formula  symmetry  system  theory  remark  result
aluminum(III) oxide  R-3c, No. 167  corundum lattice, equal triaxial tensile stress  r2SCAN  not checked against measurements; approximate; only a few wavevectors were tested  ideal strength (true stress, limited by elastic instability) 40.0 GPa; critical mean linear strain (engineering, first instability) 9.2 %
beta-Si3N4  P63/m  interstitial N, charge -3, C3h symmetry, atom: the defect's N, with 3 Si as neighbours  PBEsol at r²SCAN's lattice  -  highest local vibrational mode (LVM) frequency with only this atom allowed to move 852 cm^-1